DFT results

Q: What does HSE06 hybrid DFT give for Si substituting for Ge in TiRh4Zn2Ge (P4/mmm) (1 in 4)?
A: The substitution energy E<sub>sub</sub> is -0.62 eV.